DFT results

Formula, Symmetry, Functional, Remark, Conduction-band effective mass [mₑ]
ZnB2GeO6, R-3, rMGGAC, -, 0.59
Lu2ZrO5, C2/c, r2SCAN, -, 2.06
GeGaAsSe, P3m1, TM, doubtful, 0.24
HfSeH2, R-3m, r2SCAN+D3(BJ), -, 0.50
CdZn4S4Se, Imm2, r2SCAN, -, 0.17
Na2CdO2, I4/mmm, TM, -, 0.45
ScIn2SbTe6, Pm, rVV10, doubtful, 0.42
Cd2Ge2P3As, C2, WC, -, 0.05